HSE06 gives the (11-20) surface of BaCuBi (P-6m2) (6.9 Å film) (remark: doubtful: it includes the strain energy of another functional's geometry) an E_surf of 0.62 J m-2.

SevenNet-l3i5 (machine-learned potential) predicts that the (100) surface of tetragonal PtSi (No. 140) (8.2 Å thick film) has an E_surf of 1.17 J m-2.

MACE-MPA-0 (machine-learned potential) gives the (100) surface of PtNi6Zn2 (C2/m) (15.1 Å film) an E_surf of 2.02 J m-2.

HSE06 predicts that the (100) surface of AuAsO3 (C2/m) (4.8 Å film) (remark: doubtful: it includes the strain energy of another functional's geometry) has an E_surf of 0.29 J m-2.

HISS predicts that the (010) surface of orthorhombic IrScY (No. 62) (12.7 Å thick film) (remark: doubtful: it includes the strain energy of another functional's geometry) has an E_surf of 1.27 J m-2.

r2SCAN+SOC gives the (110) surface of tetragonal RuMo4Nb5 (No. 123) (9.0 Å thick film) (remark: doubtful: it includes the strain energy of another functional's geometry) an E_surf of 2.69 J m-2.

HSE06 gives the (110) surface of cubic SnZnRhIr (No. 216) (11.0 Å thick film) (remark: doubtful: it includes the strain energy of another functional's geometry) an E_surf of 1.31 J m-2.

r2SCAN gives the (11-20) surface of trigonal MgAs2O6 (No. 162) (4.8 Å thick film) an E_surf of 1.33 J m-2.

rigid-ion Morse (force field) gives the (010) surface of monoclinic Sr2SiO4 (No. 11) (14.2 Å thick film) an E_surf of 0.63 J m-2.

vdW-DF-cx predicts that the (110) surface of KNa2P (Fm-3m) (10.1 Å film) (remark: doubtful: it includes the strain energy of another functional's geometry) has an E_surf of 0.47 J m-2.

vdW-DF3-opt2 predicts that the (100) surface of BaRh2Zn2 (I4/mmm) (6.7 Å film) (remark: doubtful: it includes the strain energy of another functional's geometry) has an E_surf of 1.17 J m-2.

HSE06 predicts that the (110) surface of TaRu5Si4 (P4/mmm) (6.2 Å film) (remark: doubtful: it includes the strain energy of another functional's geometry) has an E_surf of 2.19 J m-2.

r2SCAN+rVV10 gives the (11-20) surface of rhombohedral Sn4NiCo (No. 166) (8.7 Å thick film) (remark: doubtful: it includes the strain energy of another functional's geometry) an E_surf of 1.09 J m-2.

LDA predicts that the (100) surface of Gd2S3-type Sc2O3 (Pnma) (11.2 Å film) (remark: doubtful: it includes the strain energy of another functional's geometry) has an E_surf of 1.16 J m-2.

PBEsol predicts that the (11-20) surface of Y3Sb2Se (P-3m1) (8.5 Å film) has an E_surf of 1.07 J m-2.

PBEsol predicts that the (100) surface of tetragonal Nb8Ta (No. 139) (9.8 Å thick film) has an E_surf of 2.58 J m-2.